We ran DFT-r2SCAN on a chemically disordered alloy of Sm0.5Hf0.5N in Fm-3m, No. 225 and found that its average Hf–N nearest-neighbor distance is 2.31 angstrom and its average Sm–N nearest-neighbor distance is 2.47 angstrom.

We ran DD-RSH-CAM on Sc-site Mg (Mg_Sc) in Sc2S3 in P-1, No. 2 (atomic position 2i: 0.33, 0.75, 0.75) (remark: further charges may be stable) and found that its (+2/-1) defect level above the top of the valence band is 0.10 eV and its (+2/-1) defect level below the bottom of the conduction band is 2.54 eV.

When MnPt2Se6 in C2/m is calculated with r2SCAN+rVV10, the energy cost of exfoliation per unit area (ΔE_exf) is 20.0 meV/Å², the energy cost per atom of exfoliating a layer is 76 meV/atom and the E_exf (lower-energy stacking) is 20.8 meV/Å².

We ran r2SCAN+rVV10 with HSE06 band edges on Se-site As (As_Se) in 2H-MoSe2 in P6_3/mmc, No. 194 and found that its acceptor ionization energy (0/-1) is 0.08 eV and its (0/-1) defect level below the bottom of the conduction band is 1.31 eV.

We ran DFT-r2SCAN on a Ba–Ti defect pair (Ba_Hf–Ti_Hf) in baddeleyite-type HfO2 and found that its energy of the lowest-lying structure found with net charge -2 and pair distance 4.54 Å, referenced to the closest pair is 0.75 eV.

We ran DFT-r2SCAN on the MnPd5 (10-10) surface in P-62m, No. 189 (2 Pd termination above MnPd) and found that its surface energy σ is 1.80 J/m².

We ran r2SCAN+rVV10 on As2SeS2 in P2_1/c, No. 14 and found that its energy cost of exfoliation per unit area (ΔE_exf) is 18.8 meV/Å², its energy cost per atom of exfoliating a layer is 106 meV/atom, its IE (monolayer) is 5.87 eV and its monolayer electron affinity is 3.53 eV.

When the LiBa2ReN4 (1 0 -1) surface in P2_1/m, No. 11 (Ba termination above Li) is calculated with DFT-r2SCAN, the surface energy σ is 0.34 J/m².